Calculations on the etch step (*N)2(*NH)HfF + HF(g) → (*N)2HfF2···*NH2 (HF adding across the Hf-N back bond (to *NH); Hf in place of the reacting Si atom; the site also has a dative bond to *NH) on β-Si3N4(0001) with 6.0 NH2 and 6.0 NH per nm² (1.50 nm² cell) with r2SCAN+rVV10 yield a zero-point contribution to the activation barrier measured from the adsorbed reactant of 0.02 eV, a ZPE correction to E_TS (referenced to the separated reactants) of 0.06 eV, a ΔZPE for reactant adsorption of 0.04 eV and a vibrational zero-point correction to the product energy with respect to the infinitely separated reactants of 0.16 eV. With r2SCAN+rVV10, we obtain for the reaction O-H* + WF6 → O-WF5* + HF (first ligand exchange) on chlorinated α-Al2O3(0001) with 5.1 terminal Cl and 5.1 bridging OH per nm² (simulation cell of area 1.37 nm²) (remark: other bonds change too) a zero-point correction to the activation barrier (from an intermediate) of -0.03 eV, a ΔZPE‡ relative to the separated reactants of -0.01 eV and a ZPE(separated products) − ZPE(separated reactants) of -0.11 eV.